Q: What does PBEsol give for F_{i}^× in rutile-type silica (simulation box of 24 atoms)?
A: The largest atomic shift in the host crystal is 0.724 Å.

Task: estimate the rev-vdW-DF2 result for Va_{Mo}^× (next to 5 Se and 1 Te) in monoclinic ordered W0.5Mo0.5Se1.75Te0.25 [Pm, no. 6] (24-atom supercell, elemental reference states).
Answer: E_form 4.80 eV

Q: What does PBE give for a neutral N interstitial in fluorite-type CoSi2 [Fm-3m] (24-atom cell, Si-rich) (remark: doubtful: it includes the strain energy of another functional's geometry)?
A: The E_form is 2.17 eV.

Task: estimate the LDA result for N_{O} (4-fold site) in tetragonal Sr2HfRuO6 (strontium hafnium ruthenium oxide) [I4/m, no. 87] (dopant: N, 16.7%).
Answer: density of states within about 0.4 eV of the Fermi energy 0.500 states/eV per atom, spin polarization near EF 0.85 %, total magnetization of the cell 0.153 μ_B and largest single-site spin moment (m_max) 0.058 μ_B

Task: estimate the PBE+D3(BJ) result for a two-dimensional (2D) nanosheet of rhombohedral InSbSeTe2 [R3m, no. 160] (thickness 1 layer) (remark: doubtful).
Answer: ionization potential (IP) 5.32 eV

Task: estimate the PBE result for a (110) film of TaV4 (about 8 Å thick ({321} on the underlying cubic axes), with Nb for the outermost V) (remark: doubtful).
Answer: separation between a replacement atom and the closest atom in the rest of the thin film 2.464 Å

Task: estimate the r2SCAN result for a neutral In vacancy (site 1 of 2) in In2Ga2Al3Sb7 [Cm] (42-atom cell).
Answer: average outward movement of the atoms coordinating the defect site -0.412 Å and largest atomic shift in the host crystal 0.501 Å

Q: What does r2SCAN give for CuOsO3 [R-3c] (remark: doubtful: it includes the strain energy of another functional's geometry)?
A: The E_form is -0.84 eV atom⁻¹.

Task: estimate the HSE06@PBE result for a sheet of InGaSSe [R3m] (1 layer).
Answer: theoretical minimum direct energy gap 2.126 eV

Task: estimate the PBE result for trigonal ordered In0.5Ga0.25Al0.25N(11-20) [P3m1, no. 156] (8.4 Å thick film).
Answer: theoretical minimum direct energy gap 0.793 eV

Task: estimate the revPBE+D3 result for KMgAs [P63mc] (remark: doubtful: it includes the strain energy of another functional's geometry).
Answer: E_form -0.56 eV atom⁻¹

Task: estimate the r²SCAN+rVV10 result for Cu substituting for Zn in zinc-blende ZnS [F-43m] (25% Cu) (remark: doubtful).
Answer: total magnetization of the cell 0.312 μ_B and largest single-site spin moment (m_max) 0.133 μ_B

Q: What does PET-MAD-S 1.6 (machine-learned potential) give for Va_{Ga}^× in trigonal GaAl2PAs2 [P3m1, no. 156] (24-atom supercell, elemental reference states)?
A: The E_form is 3.80 eV.

Q: What does PBEsol give for the (11-20) surface of PdNiBi2 [P-3m1] (8.5 Å film)?
A: The work function Φ is 4.40 eV.

Q: What does LAK give for fcc ytterbium(001) [Fm-3m, no. 225] (16.1 Å thick film) (remark: doubtful: it includes the strain energy of another functional's geometry)?
A: The surface formation energy is 0.46 J/m².

Q: What does PBEsol give for a (001) film of Ta (about 13 Å thick, with Ag for the outermost Ta)?
A: The average nearest-neighbor distance ⟨dNN⟩ is 2.814 Å, the vertical height h between the lowest and highest atoms is 11.40 Å and the separation between a replacement atom and the closest atom in the rest of the thin film is 2.879 Å.